First-principles data

Crystal & System & Functional & Remark & Result \\
\hline
amorphous In-Ga mixed oxide with a molar In-to-Ga ratio of 1:5 & Ga atom (bonded to 5 O; 1.87 Å from the defect) at an O vacancy (charge +2; the missing O was bonded to 3 Ga; nearest metals Ga at 1.9 Å, Ga at 1.9 Å, Ga at 2.0 Å, Ga at 3.5 Å and Ga at 3.6 Å) & HSE06 on r2SCAN geometries & such values missed their lab check; a learned potential made the glass & ⁷¹Ga quadrupolar coupling constant C_Q -25.2 MHz \\
am-Ga2O3 & Ga atom (bonded to 5 O; 3.48 Å from the defect) at an O vacancy (charge +2; the missing O was bonded to 3 Ga; nearest metals Ga at 1.9 Å, Ga at 2.1 Å, Ga at 2.4 Å, Ga at 3.5 Å and Ga at 3.5 Å) & HSE06 on r2SCAN geometries & such values missed their lab check; a learned potential made the glass & ⁷¹Ga quadrupolar coupling constant C_Q 16.2 MHz \\
amorphous Ga-Zn mixed oxide with a molar Ga-to-Zn ratio of 2:1 & Ga atom (bonded to 4 O; 2.51 Å from the defect) at interstitial H (charge +1; as a hydroxyl; nearest metals Ga at 2.5 Å, Zn at 2.6 Å, Ga at 3.2 Å, Zn at 3.3 Å and Ga at 3.3 Å) & DFT-r2SCAN & such values missed their lab check; a learned potential made the glass; includes a lasting rearrangement of the glass & ⁷¹Ga quadrupolar coupling constant C_Q -13.7 MHz; electric field gradient asymmetry parameter 0.61 \\
a-InGaZnO (In:Ga:Zn = 1:4:1) & Ga atom (bonded to 4 O; 3.52 Å from the defect) at an O vacancy holding one H (charge -1; as H on metal; the missing O was bonded to 3 Ga; nearest metals Ga at 1.7 Å, Ga at 1.7 Å, Ga at 1.7 Å, Ga at 3.5 Å and Ga at 3.7 Å) & HSE06 on r2SCAN geometries & such values missed their lab check; a learned potential made the glass; metals trap two of the electrons, and in HSE06 such forms are almost never as stable as charge +1 & ⁷¹Ga quadrupolar coupling constant C_Q 21.4 MHz \\